When tetragonal Ca2YPd2 in #127 is calculated with DFT-r2SCAN, the electron occupation of the 4d subshell per yttrium atom is 2.1, the barycentre of the filled part of the Y 4d band referenced to the Fermi energy is -1.65 eV, the electron occupation of the 4d subshell per palladium atom is 9.5 and the barycentre of the filled part of the Pd 4d band referenced to the Fermi energy is -3.06 eV.
When FrLiSO3·2H2O in Cm is calculated with DFT-r2SCAN, the principal EFG component Vzz at the S site is -19.9 ×10²¹ V/m², the quadrupole asymmetry parameter for sulfur is 0.02, the S NQCC (absolute value) is 33.4 MHz and the highest NQR transition frequency for S is 16.7 MHz.
When monoclinic NaCr5Se8 in #12 is calculated with DFT-r2SCAN, the principal EFG component Vzz at the Na site is -0.52 ×10²¹ V/m², the quadrupole asymmetry parameter for sodium is 0.14, the Na NQCC (absolute value) is 1.30 MHz and the highest NQR transition frequency for Na is 0.652 MHz.
When tetragonal V2NiRh9 in #123 is calculated with DFT-r2SCAN, the enthalpy of formation is -0.3 eV atom⁻¹.